First-principles data

Cu2Ti3P6TeO24 (R3)
functional: r²SCAN shifted to the HSE06 gap
refractive index extrapolated to infinite wavelength: 1.95
ε∞: 3.81
refractive index at 589 nm: 2.36
Δn(λ → ∞): 0.171
birefringence (λ = 589 nm): 0.484
lowest photon energy with direct absorption coefficient α_dir ≥ 1 μm⁻¹: 2.13 eV